First-principles data

We ran DFT (PBEsol) on the band of the C-C stretch of CH3 bonded to C (mixed with the N-C stretch of CH2 bonded to C and N; the lower in wavenumber of 2 such; 2 modes per cell) at the reacting site after the step N-H* + Hf(NEtMe)4 → N-Hf(NEtMe)3* + HNEtMe on low-cristobalite SiO2(101) (NH2 coverage: 4.9 nm⁻²) (computational cell 1.6 nm² in area) (remark: such values missed their lab check in r2SCAN+rVV10; one of several forms of this termination; the product may have lower forms) and found that its harmonic wavenumber (intensity-weighted mean) is 869 cm-1.